{"formula": "chlorinated monoclinic HfO2(-111), with 2.3 terminal Cl and 6.9 bridging Cl per nm²", "case": "Mo(CO)6 adsorbed, 1.31 nm² cell", "xc": "r2SCAN+rVV10", "remark": "includes the strain of a crowded layer", "nearest-neighbour distance from the molecule's O to surface Cl [Å]": 3.21, "net QTAIM (Bader) charge of the adsorbed species [e]": -0.01}